Computed values

## diamond (carbon), substitutional Ag (Ag_C), charge +2, spin 1/2, about C3v symmetry, nucleus: C with 4 C at 1.53 to 1.56 Å, 2.55 Å from the atom with the most spin, mean of 6 alike
r2SCAN on HSE06 geometries results
remark: in a test radical the isotropic part was over 25% off the all-electron value
isotropic ¹³C hyperfine coupling a: 6.59 MHz
axial ¹³C hyperfine coupling b (A∥ = a + 2b): 1.38 MHz

## 4H-SiC (P63mc), S on Si's site, 4H polytype, charge -1, spin 1/2, on the quasi-cubic site of Si, about Cs symmetry, nucleus: C with 4 Si at 1.88 to 1.90 Å, 5.39 Å from the atom with the most spin, mean of 2 alike
r2SCAN on HSE06 geometries results
remark: in a test radical the isotropic part was over 25% off the all-electron value
isotropic ¹³C hyperfine coupling a: 10.8 MHz
axial ¹³C hyperfine coupling b (A∥ = a + 2b): 0.74 MHz